When Cl_i in ditantalum nitride in P-31m (another low site, Cl next to 6 Ta and 1 N, host N displaced off the lattice sites, 2.06 Å from the nearest ideal Ta site) is calculated with r²SCAN, the minimum Cl-Ta distance is 2.31 Å, the minimum Cl-N distance is 2.73 Å and the distance from Cl to the nearest N vacancy is 2.3 Å.
We ran r²SCAN on a H_i-La_Hf pair in polar orthorhombic hafnia in Pca2_1 (in its lowest form at each charge) (remark: not checked against measurements) and found that its trap level Et − Ev (2-/0) is 3.08 eV, its d(ET − EV)/dp, 0/-2 level is 5 meV/GPa and its pressure coefficient of EC − ε(0/-2) is 6 meV/GPa.
When a Cl atom (bonded to Al, and to Cu of the surface; one of 2 alike) of intact adsorbed AlMeCl2 on clean Cu(111) (coverage 1.14 per nm²) is calculated with RPBE ΔSCF on r2SCAN+rVV10 geometries (remark: its lab check passed, but had no case like this), the Cl 2p3/2 core-level binding energy relative to EF (calibrated against one experimental peak) is 198.60 eV.
When the aqueous cleavage of the Si-H bond of Si(SiH3)(OH)2-H (a cluster model of silicon) by water (helped by NH3) (3 further explicit waters, etchant at 1 mol/L, associative path) is calculated with ωB97M-V/C-PCM//B3LYP-D4 (remark: this method missed its lab check; the change with temperature is unreliable), the log10 of the pseudo-first-order Eyring rate constant per bond in s⁻¹ at 80 °C and 1 mol/L etchant is 0.7.
We ran r²SCAN on a regular N atom (as a self-trapping site) near the interface of SiO2 on Si3N4 (3.1 Å into the amorphous Si3N4 from interface 1, at a site bonded to 3 Si) (remark: one site in one model; the glass itself may hold the carrier; the same calculation in HSE06 missed its lab check) and found that its (0/-1) charge transition level above the a-Si3N4 VBM is 2.61 eV and its (-1/-2) charge transition level above the a-Si3N4 VBM is 3.28 eV.
We ran RPBE//rev-vdW-DF2 on cleavage of SiH3Cl* into SiH3* + Cl* on a CoSi2(111) slab terminated by Si and pre-covered by 0.7 iPr-dad per nm² (1.49 nm² cell, iPr-dad: 1,4-diisopropyl-1,4-diazabutadiene) (remark: the reactant is unbound in this method, so this means little) and found that its activation barrier relative to the adsorbed reactant is 1.06 eV.
We ran HSE06 on r2SCAN geometries on an O atom (bonded to 2 Ga and 1 Zn; 3.36 Å from the defect) at an O vacancy (charge 0; the missing O was bonded to 2 Ga and 1 Zn; nearest metals Ga at 1.4 Å, Ga at 1.5 Å, Zn at 2.1 Å, Zn at 3.1 Å and Ga at 3.1 Å) in a-GaZnO (Ga:Zn = 2:1) (remark: such values missed their lab check; a learned potential made the glass) and found that its C_Q (e²qQ/h) of ¹⁷O is 6.02 MHz.
When the reaction Ru(hfac)2(CO)2(g) + SiH4(g) → Ru(s) + SiH3OC(CF3)(CHC(CF3)(O))(g) + Hhfac(g) + 2 CO(g) (Hhfac: hexafluoroacetylacetone (enol), hfac: hexafluoroacetylacetonate) is calculated with ωB97M-V with measured sublimation enthalpies (remark: this method missed its lab check), the enthalpy of reaction at 298 K is 0.54 eV.
We ran HISS on Hf on Al's site in theta-Al2O3 in C2/m (on the Al site with 6 O neighbours at a mean 1.93 Å, net spin 1 μB at charge 0 and 0 μB at charge -1) (remark: this method missed its lab check) and found that its trap level Et − Ev (-/0) is 6.68 eV and its trap depth Ec − Et (-/0) is 1.15 eV.
We ran r²SCAN on an In atom (with a share of the trapped electrons; neighbours O at 2.08, 2.30, 2.33, 2.39 and 2.41 Å; nearest metal In at 2.92 Å; 2.48 Å from the defect) at interstitial H (charge -1; as a hydroxyl; nearest metals In at 2.5 Å, In at 2.5 Å, In at 2.5 Å, Ga at 2.9 Å and Ga at 3.1 Å) in amorphous In-Ga oxide (In:Ga = 1:2) (remark: a learned potential made the glass; metals trap two of the electrons, and in HSE06 such forms are almost never as stable as charge +1; includes a lasting rearrangement of the glass) and found that its s-electron gain inside the atomic sphere vs. the same atom with no defect is 0.20.
We ran r²SCAN on an O atom (bonded to 2 In and 1 Ga; 3.29 Å from the defect) at interstitial H (charge -1; as H on metal; nearest metals Ga at 1.7 Å, In at 2.1 Å, Zn at 3.5 Å, Ga at 3.6 Å and Ga at 3.8 Å) in amorphous multicomponent oxide with In, Ga and Zn cations in a mole ratio of 1:2:1 (remark: such values missed their lab check; a learned potential made the glass; usually not the lowest form at this charge; includes a lasting rearrangement of the glass) and found that its C_Q (e²qQ/h) of ¹⁷O is 5.11 MHz and its electric field gradient asymmetry parameter is 0.64.
When [Sc(C10H12N2O8)(H2O)]⁻(aq) (distorted pentagonal bipyramidal, singlet, ligand bound by 2 amine N and 4 carboxyl O; ligand, in any protonation state: ethylenediaminetetraacetate) is calculated with ωB97M-V/SMD//B3LYP-D4 with no outer waters, the min. WBI, Sc–O(ligand carboxyl) is 0.42, the Sc–O(ligand carboxyl) Wiberg bond order (max.) is 0.45, the minimum WBI(Sc–N_amine) is 0.26, the max Sc–N(amine, ligand) WBI is 0.27 and the Wiberg bond order between Sc and coordinated water is 0.34.
When the gas-phase oxidative addition Rh(hfac)(CO) + SiH2Cl2 → RhH(SiHCl2)(hfac)(CO) (hfac: hexafluoroacetylacetonate) is calculated with ωB97M-V//ωB97X-D3(BJ) (remark: this method missed its lab check on transition metals' reaction enthalpies), the reaction enthalpy ΔHr (298 K) is -173.7 kJ mol⁻¹, the molar Gibbs energy change on reaction at 100 °C and a pressure of 1 bar is -106.3 kJ mol⁻¹, the molar Gibbs energy change on reaction at 200 °C and a pressure of 1 bar is -87.3 kJ mol⁻¹, the molar Gibbs energy change on reaction at 300 °C and a pressure of 1 bar is -68.4 kJ mol⁻¹ and the molar Gibbs energy change on reaction at 400 °C and a pressure of 1 bar is -49.5 kJ mol⁻¹.
We ran rev-vdW-DF2 on SiH3Cl* → SiH2Cl* + H* on CoSi(100) (Co/Si-terminated) with 3.2 nm⁻² of preadsorbed N,N'-dimethylacetamidinate (1.56 nm² cell, Me-amd: N,N'-dimethylacetamidinate) (remark: this method missed its lab check on clean surfaces' barriers; the surface itself rearranges; the layer rearranges into a higher form than its reference, and a lower one may exist; it may split as it lands; the layer has a lower arrangement that the search missed) and found that its activation barrier relative to the adsorbed reactant is 0.19 eV.
We ran HSE on interstitial H near the interface of nitrided SiO2 on Si(110) (0.5 Å into the amorphous SiO2 from interface 1, bonded to 1 N at charge +1, bonded to 1 Si at charge -1) (remark: one site in one model; the H stays a proton, with its electrons on the stack's own atoms) and found that its net spin magnetic moment in charge state 0 is 1 Bohr magnetons, its nearest-neighbour distance of the H atom (H–N), q = 0 is 1.013 Å, its partial charge of the hydrogen atom from intrinsic atomic orbitals, charge state 0 is 0.31 e and its Hirshfeld spin on the main spin-bearing atom, Si, q = 0 is 0.38 Bohr magnetons.
When a Cl atom (bonded to Al, and to Mo of the surface) of intact adsorbed AlMeCl2 on clean Mo(110) (coverage 0.89 per nm²) is calculated with r2SCAN on r2SCAN+rVV10 geometries (remark: at best metastable, as a reacted form is lower), the Bader effective charge of chlorine in the ground state is -0.77 e, the Bader charge on core-ionised Cl, counting the hole's positive charge is -0.13 e and the number of electrons gained by the adsorbate on core-hole formation from Bader analysis, which overestimates the charge transfer is 0.68.